Computed values

Calculations on gaseous TiEt3 with ωB97M-V//PBE0-D3(BJ) yield a ground-state spin multiplicity, M = 2S + 1 of 2.

With ωB97M-V//ωB97X-D3(BJ), we obtain for gaseous RuOBr3⁻ (anion of: tribromooxoruthenium) a spin multiplicity of the lowest electronic state of 1.

Calculations on gaseous Au(C2H4)⁺ (cation of: (ethylene)gold) with ωB97M-V//ωB97X-D3(BJ) yield a spin multiplicity of the lowest electronic state of 1.

Calculations on gaseous Ga(vinyl)2⁻ (anion of: divinylgallium) with ωB97M-V//ωB97X-D3(BJ) yield a spin multiplicity of the lowest electronic state of 1.

With ωB97M-V//ωB97X-D3(BJ), we obtain for gaseous WI5⁺ (cation of: tungsten pentaiodide) (remark: a ground state's spin is unsure; the ion may have a lower form) a spin multiplicity of the lowest electronic state of 1.

With ωB97M-V//ωB97X-D3(BJ), we obtain for gaseous CHBr2⁻ (anion of: dibromomethyl radical) a spin multiplicity of the lowest electronic state of 1.

Calculations on gaseous WH2Cl⁺ (cation of: chlorodihydridotungsten) with ωB97M-V//ωB97X-D3(BJ) yield a spin multiplicity of the lowest electronic state of 3.

Calculations on gaseous Rh(EtCp)(CO)2 with ωB97M-V//PBE0-D3(BJ) yield a ground-state spin multiplicity, M = 2S + 1 of 1.